Calculated properties

PBEsol run on Sc₅GaAs₆ (space group P4/mmm) finished: near-Fermi-level density of states (DOS, window half-width ≈ 0.4 eV) = 0.251 states/eV per atom
vdW-DF-C09 run on Y2OsPt3Si4 (space group P-4m2) (remark: doubtful: it includes the strain energy of another functional's geometry) finished: E_form = -1.03 eV per atom
BEEF-vdW run on C₁₀H₈N₂ (space group P2₁/c), at 1.5 GPa finished: calculated minimum direct band gap = 3.217 eV
PBEsol run on Li₂Si₃O₇ (space group Pbcm), +1.6% uniaxial strain along [100] (remark: doubtful) finished: orientationally averaged effective hole mass (harmonic average) = 4.233 m_e
MACE-MPA-0 (machine-learned potential) run on MgZrSc5Sn (space group Amm2) finished: E_form = -0.20 eV per atom
rVV10 run on Si (space group I4/mmm) finished: near-Fermi-level density of states (DOS, window half-width ≈ 0.2 eV) = 0.420 states/eV per atom
SevenNet-l3i5 (machine-learned potential) run on Lu₉Al₃SO₂ (space group P-3m1) finished: lowest q = 0 optical phonon frequency ν_opt (minus sign if imaginary) = -50.12 1/cm
PET-OMAD-S+D3(BJ) (machine-learned potential) run on Ba4PTe2Br (space group I4/mmm) finished: C44 = 10.09 GPa, Poisson's ratio νH in the Hill approximation = 0.270, longitudinal sound speed in the polycrystalline material = 3.357 km s⁻¹, transverse wave speed cT in a polycrystalline solid = 1.886 km s⁻¹, θD^el = 186.4 K